Calculated properties

Formula, Symmetry, Case, Method, Remark, Result
(10-11)-oriented hexagonal BaMg3 surface, "P63/mmc, No. 194", 8.2 Å slab, r2SCAN+rVV10, doubtful, average DOS within approximately ±0.2 eV of the Fermi level 0.874 states/eV per atom
La3Cu, Imm2, "(100) surface, 7.2 Å film", r2SCAN, -, average DOS within approximately ±0.2 eV of the Fermi level 1.096 states/eV per atom
(110)-oriented monoclinic Y8FeGa2 surface, "C2/m, No. 12", 9.5 Å slab, HSE06, -, average DOS within approximately ±0.2 eV of the Fermi level 0.850 states/eV per atom
(110)-oriented tetragonal NiAu4Cu5 surface, "P4/mmm, No. 123", 7.9 Å slab, r2SCAN, -, average DOS within approximately ±0.2 eV of the Fermi level 0.393 states/eV per atom
PtSTe, P21/m, -, HSE06, -, average DOS within approximately ±0.2 eV of the Fermi level 0.197 states/eV per atom
(001)-oriented orthorhombic Ti2Ni3 surface, "Cmcm, No. 63", 8.5 Å slab, BEEF-vdW, -, average DOS within approximately ±0.2 eV of the Fermi level 0.862 states/eV per atom
TaMoS2Te2, Pm, "sheet, 1 layer", LDA, -, average DOS within approximately ±0.2 eV of the Fermi level 0.669 states/eV per atom
(10-10)-oriented trigonal Mo2CrRuN4 surface, "P-3m1, No. 164", 4.9 Å slab, HISS, -, average DOS within approximately ±0.2 eV of the Fermi level 0.177 states/eV per atom
InBiO2, -, "(10-10) film, ~9 Å thick, indexed on the ordered crystal's axes, outermost Bi replaced by As", rev-vdW-DF2, -, average DOS within approximately ±0.2 eV of the Fermi level 0.259 states/eV per atom
La3Al2Sn2, Immm, "(100) surface, 11.0 Å film", r2SCAN+SOC, -, average DOS within approximately ±0.2 eV of the Fermi level 0.869 states/eV per atom
PtSeTe, P3m1, -, r2SCAN+SOC, -, average DOS within approximately ±0.2 eV of the Fermi level 0.311 states/eV per atom; average band velocity magnitude at EF 5.085 10⁵ m/s
Y2IrGe, -, "(010) film, thickness ≈ 8 Å, indices referred to the ordered cell", r2SCAN, -, average DOS within approximately ±0.2 eV of the Fermi level 0.671 states/eV per atom
(110)-oriented cubic ordered Mg0.5Zn0.5Ag surface, "Fm-3m, No. 225", 11.3 Å slab, PBEsol, -, average DOS within approximately ±0.2 eV of the Fermi level 0.381 states/eV per atom
Ti4VGa5, P4/mmm, -, r2SCAN+D3(BJ)-ATM, -, average DOS within approximately ±0.2 eV of the Fermi level 0.614 states/eV per atom
trigonal SrMgAg2In2, "P-3m1, No. 164", -, HSE06, -, average DOS within approximately ±0.2 eV of the Fermi level 0.361 states/eV per atom
(001)-oriented tetragonal NiCuTe surface, "P4/nmm, No. 129", 17.3 Å slab, r2SCAN+rVV10, -, average DOS within approximately ±0.2 eV of the Fermi level 0.531 states/eV per atom